DFT results

rev-vdW-DF2 predicts that MoCp2 adsorbed on Mo(111) has a d$_{min}$(Mo_ads-Mo_surf) of 2.53 Å, a shortest interfacial C–Mo bond, adsorbate C to surface Mo of 2.23 Å, a shortest interfacial H–Mo bond, adsorbate H to surface Mo of 2.12 Å, a longest Mo-C bond length in the adsorbate of 2.63 Å and a longest C–C bond in the adsorbed species of 1.50 Å.